At the rev-vdW-DF2 level, the reaction Ir(EtCp)(chd)* + O* → Ir(chd)* + cyclo[C(CH2CH3)(O)CHCHCHCH]* on Ir(100) (chd: 1,3-cyclohexadiene) (remark: this method missed its lab check; an adsorbed state has a lower form, perhaps behind a barrier; DFT didn't follow the whole path) shows an activation barrier with respect to the separately adsorbed reactants of 0.35 eV.